With r²SCAN+rVV10, we obtain for the removal of one surface atom as TiF4(g) on rearranged form of fluorinated rutile TiO2(110), with terminal F and bridging F, after replacing 3.5 O per nm² by 2 F each (1.15 nm² cell) (remark: not checked against measurements; a rebuilt layer, which a real surface needn't reach; an upper bound; sensitive to the slab's thickness) a removal energy (at the easiest site found, with any ligands taken from the surface) of 3.69 eV. With rev-vdW-DF2//r²SCAN+rVV10, we obtain for the removal of one surface atom as YBr3(g) on initially bare bixbyite Y2O3(111), after adsorbing 4.6 HBr per nm² (1.94 nm² cell) (remark: not checked against measurements; a rebuilt layer, which a real surface needn't reach; an upper bound) a removal energy (at the easiest site found, with any ligands taken from the surface) of 6.20 eV. Calculations on the removal of one surface atom as AsCl3(g) on In$_{0.5}$Ga$_{0.5}$As(110) + 4.1 Cl/nm² (adsorbed on the bare surface) (A = 1.46 nm² per surface cell) with HSE06//r²SCAN+rVV10 (remark: not checked against measurements; a rebuilt layer, which a real surface needn't reach; an upper bound; the alloy is an ordered stand-in) yield a removal energy (at the easiest site found, with any ligands taken from the surface) of 2.95 eV. Calculations on the removal of one surface atom as SiH4(g) on 4H-SiC(000$\bar{1}$) slab whose top C atoms each carry one H, after adsorbing 4.1 H per nm² (A = 0.98 nm² per surface cell) with rev-vdW-DF2//r²SCAN+rVV10 (remark: not checked against measurements; a rebuilt layer, which a real surface needn't reach; an upper bound; on the hexagonally stacked one of this polytype's two terraces) yield a removal energy (at the easiest site found, with any ligands taken from the surface) of 5.13 eV. Calculations on the removal of one surface atom as CCl4(g) on diamond(100)-(2×1), with one H on each dimer atom, after replacing 11.9 H per nm² by Cl (A = 1.01 nm² per surface cell) with HSE06//r²SCAN+rVV10 (remark: not checked against measurements; an upper bound) yield a removal energy (at the easiest site found, with any ligands taken from the surface) of 2.70 eV. With RPBE//r²SCAN+rVV10, we obtain for the removal of one surface atom as WOCl4(g) on (2×1) O/W(110) surface (1/2 ML O in 3-fold hollows) with an additional 10.6 adsorbed Cl per nm² (A = 1.13 nm² per surface cell) (remark: not checked against measurements; a rebuilt layer, which a real surface needn't reach; an upper bound) a removal energy (at the easiest site found, with any ligands taken from the surface) of 1.20 eV. With RPBE//r²SCAN+rVV10, we obtain for the removal of one surface atom as NH3(g) on HCl-exposed β-Si$_{3}$N$_{4}$(10$\bar{1}$0) with 4.5 NH$_{2}$/nm² and 4.5 NH/nm², after 3.0 HCl/nm² had adsorbed (A = 1.32 nm² per surface cell) (remark: not checked against measurements; an upper bound) a removal energy (at the easiest site found, with any ligands taken from the surface) of 0.99 eV. Calculations on the removal of one surface atom as SiCl4(g) on α-quartz SiO2(10-10) with 7.6 vicinal silanols per nm², after replacing 7.6 OH per nm² by Cl (A = 1.31 nm² per surface cell) with r²SCAN+rVV10 (remark: not checked against measurements; an upper bound) yield a removal energy (at the easiest site found, with any ligands taken from the surface) of 4.37 eV. With r²SCAN+rVV10, we obtain for the removal of one surface atom as IrF6(g) on F-adsorbed Ir(100) (θ = 27.2 F/nm², initially adsorbate-free surface) (A = 1.18 nm² per surface cell) (remark: not checked against measurements; a rebuilt layer, which a real surface needn't reach; an upper bound) a removal energy (at the easiest site found, with any ligands taken from the surface) of 2.16 eV. With RPBE//r²SCAN+rVV10, we obtain for the removal of one surface atom as SnBr4(g) on initially bare rutile SnO2(110), after replacing 3.1 O per nm² by 2 Br each (1.29 nm² cell) (remark: not checked against measurements; an upper bound; sensitive to the slab's thickness) a removal energy (at the easiest site found, with any ligands taken from the surface) of 0.24 eV. With r²SCAN+rVV10, we obtain for the removal of one surface atom as AsF3(g) on initially bare GaAs(110), after adsorbing 11.8 F per nm² (1.35 nm² cell) (remark: not checked against measurements; a rebuilt layer, which a real surface needn't reach; an upper bound) a removal energy (at the easiest site found, with any ligands taken from the surface) of 3.78 eV. Calculations on the removal of one surface atom as SiO(g) on initially bare NiSi(010) surface (Pnma, shortest axis b) at an adsorbed O coverage of 0.9 nm⁻² (A = 1.13 nm² per surface cell) with r²SCAN+rVV10 (remark: not checked against measurements; a rebuilt layer, which a real surface needn't reach; an upper bound; the starting surface has a lower form) yield a removal energy (at the easiest site found, with any ligands taken from the surface) of 4.33 eV.